{"formula": "MoWTi2Si4", "sg": "#25", "case": "biaxially strained by -1.5% in the (001) plane", "xc": "MACE-MPA-0 (machine-learned potential)", "remark": "doubtful: it relaxed to a cell whose proportions differ from the given one's by over 8%", "volume [Å^3/atom]": 14.4}